Simulation summary

Formula; Symmetry; Case; Theory; Remark; Result
Br4CdCl2IrRb; C2, monoclinic; +3.6% biaxial strain in the (100) plane; GGA-PBEsol; -; "energy difference ΔE with respect to the unstrained lattice 4.811 meV/atom; mean biaxial stress (tension positive) 0.544 GPa"
SSe5Zr3; P3m1, trigonal; -; GFN1-xTB (tight binding); doubtful: it relaxed to a cell whose proportions differ from the given one's by over 8%; lowest zone-centre optic mode frequency (negative when imaginary) 18.60 cm^-1
AsCd3ClI2; Pm, monoclinic; -; GGA-PBEsol; -; lowest zone-centre optic mode frequency (negative when imaginary) 22.95 cm^-1
GeHfO4; C2221, orthorhombic; -; WC; -; calculated band gap Eg 4.65 eV
BiCoS; Pmn21, orthorhombic; -; HSEsol; -; mean atomic volume 17.5 Å^3/atom
AlMn2Mo; Fm-3m, cubic; -1.5% biaxial strain in the (001) plane; GGA-PBEsol; -; lowest zone-centre optic mode frequency (negative when imaginary) 198.7 cm^-1
Al9Nb2Ti; P-3m1, trigonal; -; r2SCAN meta-GGA; -; "density 4.232 g cm⁻³; mean distance to the closest neighbouring atom 2.782 Å; lattice constant a 5.611 Å; length of lattice vector c 6.859 Å; average distance from Ti to its 12 nearest neighbors 2.792 Å; average distance from Nb to its 12 nearest neighbors 2.810 Å"
Cl8CsRb3; Cm, monoclinic; on the lattice of CsRb3Br8; DSH; -; calculated minimum direct energy gap 5.479 eV